DFT results

Ag4HfMg (Cmmm, No. 65), at 6 GPa
functional: DFT (PBEsol)
atomic volume: 17 Å³ per atom